{"compound": "O vacancy with added NH near the a-SiO2/a-InGaZnO4 interface", "system": "z = 1.3 Å into amorphous InGaZnO4, with z = 0 at interface 1", "method": "HISS", "remark": "one site in one model; a lower structure may be missing; the passivant doesn't stay bonded at the defect; includes a wider rearrangement of the stack; an unsure charge correction; not checked against measurements", "Eb vs. free NH radical (EF = E_VBM of a-InGaZnO4, positive if bound) [eV]": 4.35}
{"compound": "O vacancy with added NH near the a-Al2O3/a-InGa3Zn2O8 interface", "system": "z = 0.3 Å into amorphous InGa3Zn2O8, with z = 0 at interface 1", "method": "r²SCAN", "remark": "one site in one model; includes a wider rearrangement of the stack; a lower structure may be missing; the passivant doesn't stay bonded at the defect; not checked against measurements", "Eb vs. free NH radical (EF = E_VBM of a-InGa3Zn2O8, positive if bound) [eV]": 1.26}